According to ωB97X-D3(BJ), gaseous Y(NH2)(NEtMe)2⁻ (doublet, anion of: amidobis(ethylmethylamido)yttrium) has a lowest Hirshfeld spin population on one ethylmethylamido ligand of 0.05 and a highest Hirshfeld spin population on one ethylmethylamido ligand of 0.08.